DFT (r2SCAN) predicts that SrCaAgF5 [P212121, orthorhombic] has a mass per unit volume of 4.83 g/cm3, an energy above the lowest-energy combination of other phases of 45 meV per atom and a cohesion energy of 4.82 eV atom⁻¹.
r2SCAN+rVV10 predicts that RuIrTeO6 [P21] has a mass per unit volume of 7.82 g/cm3, an energy above the lowest-energy combination of other phases of 58 meV per atom, a cohesion energy of 4.83 eV atom⁻¹ and a DOS(EF) of 0.15 per eV per atom.
DFT (r2SCAN) predicts that Mn3BSb [Pm-3m] has a mass per unit volume of 6.66 g/cm3, an energy above the lowest-energy combination of other phases of 194 meV per atom, a cohesion energy of 3.78 eV atom⁻¹ and a DOS(EF) of 0.39 per eV per atom.
DFT (r2SCAN) gives KLaTaMoO6 [F-43m, cubic] a mass per unit volume of 7.05 g/cm3, an energy above the lowest-energy combination of other phases of 90 meV per atom and a cohesion energy of 6.37 eV atom⁻¹.
DFT (r2SCAN) gives Ti4In3B2 [P63/mmc, hexagonal] a mass per unit volume of 5.92 g/cm3, an energy above the lowest-energy combination of other phases of 184 meV per atom, a cohesion energy of 4.63 eV atom⁻¹ and a DOS(EF) of 0.67 per eV per atom.
DFT (r2SCAN) predicts that MgTcO3 [R-3] has a mass per unit volume of 5.29 g/cm3, an energy above the lowest-energy combination of other phases of 13 meV per atom and a cohesion energy of 5.48 eV atom⁻¹.
r2SCAN+U+rVV10 gives Cu6Si8CO22F4 [P-1, triclinic] a mass per unit volume of 3.34 g/cm3 and an energy above the lowest-energy combination of other phases of 24 meV per atom.
r2SCAN+rVV10 predicts that HfInBiSe [P1] has a mass per unit volume of 9.55 g/cm3, an energy above the lowest-energy combination of other phases of 53 meV per atom, a cohesion energy of 4.30 eV atom⁻¹ and a DOS(EF) of 0.20 per eV per atom.